Simulation summary

| Crystal | Space group | Functional | Average electron effective mass [m_e] |
|---|---|---|---|
| BaCdGeS4 | I-4 | r²SCAN | 0.55 |
| BaSi2O5 | Pnma | r²SCAN | 0.49 |
| silver yttrium bismuth sulfide Ag2YBiS4 | R-3m | GGA-PBE | 0.21 |
| clinopyroxene NaInGe2O6 | - | r²SCAN | 0.34 |
| yttrium bismuth telluride YBiTe3 | R3m | r2SCAN+rVV10 | 0.82 |
| W2SBr2 | Cmcm | r2SCAN+rVV10 | 1.26 |
| TlCrO3 | R3c | r2SCAN+U+rVV10 | 0.42 |
| thallium aluminum sulfide TlAlS2 | I4/mcm | r2SCAN+rVV10 | 0.26 |
| potassium lead oxide K2Pb2O3 | I2_13 | r²SCAN | 0.51 |
| zinc beryllium telluride ZnBe3Te4 | P-43m | r²SCAN | 0.34 |
| chalcopyrite-type BeSiP2 | - | r²SCAN | 0.36 |
| ZnBe2I4Cl2 | Ibam | r2SCAN+rVV10 | 1.18 |